When SiSeS (Pmmn) is calculated with rev-vdW-DF2, the net moment is 0.00 μB per atom.
We ran r2SCAN on half-Heusler HfPtGe (F-43m) and found that its net moment is 0.00 μB per atom.
We ran r2SCAN+rVV10 on Cu$_{4}$Mg$_{4}$LiGe$_{4}$ (#215) and found that its net moment is 0.00 μB per atom.
When ordered Na$_{0.25}$Li$_{0.75}$Mg$_{0.5}$Cd$_{0.5}$Bi (#111) is calculated with r2SCAN+rVV10, the net moment is 0.00 μB per atom.